First-principles data

| Compound | System | Method | Remark | Energy relative to 0.875 perovskite BaTiO3 + 0.125 perovskite BaSnO3 [meV per formula unit] |
|---|---|---|---|---|
| Sn-alloyed BaTiO3 perovskite with 1 Sn on the Ti sublattice per 8 formula units | at equilibrium lattice parameters | r2SCAN+rVV10 | not checked against measurements | -5.7 |